First-principles data

## a-InGaZnO$_{4}$ obtained at a quenching rate of 270 K ps⁻¹, Ga atom (bonded to 5 O; 3.98 Å from the defect) at an O vacancy holding two H (charge +2; as one H on metal and a hydroxyl; the missing O was bonded to 3 Zn; nearest metals Zn at 1.8 Å, Zn at 2.2 Å, Zn at 2.5 Å, Zn at 3.2 Å and In at 3.7 Å)
HSE06 on r2SCAN geometries results
remark: such values missed their lab check; a learned potential made the glass
quadrupole coupling C_Q of ⁷¹Ga: 14.2 MHz